DFT results

Within r2SCAN+rVV10, H2Te (P21/m) is found to have a wavelength of the dip in R(λ) of 520 nm and a R_min at the reflectivity dip of 36 %.
Within DFT-r2SCAN, Zr3Zn4 (I4/mmm) is found to have a wavelength of the dip in R(λ) of 410 nm and a R_min at the reflectivity dip of 48 %.
Within DFT-r2SCAN, cubic MnRhZn2 (Fm-3m, No. 225) is found to have a wavelength of the dip in R(λ) of 600 nm and a R_min at the reflectivity dip of 55 %.
Within r2SCAN+rVV10, cubic Pd3VTe4 (P-43m, No. 215) is found to have a wavelength of the dip in R(λ) of 620 nm and a R_min at the reflectivity dip of 35 %.